## PtSnSe4 in No. 164, uniaxial [11-20] strain of +1.5%
PBE+D3(BJ) results
density of states within about 0.2 eV of the Fermi energy: 0.181 states/eV per atom
E_strained − E_unstrained: 1.475 meV per atom
uniaxial normal stress (compression negative): 1.363 GPa

## Al2Ni in No. 139
PBE results
density of states within about 0.2 eV of the Fermi energy: 0.258 states/eV per atom
average Fermi velocity: 8.148 10⁵ m/s